DFT results

MgAgZn2Se4 (#40)
functional: HSE06
remark: doubtful: it includes the strain energy of another functional's geometry
formation energy per atom: -0.71 eV/atom

Sc4PtCo2Ga (#166)
functional: vdW-DF-cx
remark: doubtful: it includes the strain energy of another functional's geometry
formation energy per atom: -0.64 eV/atom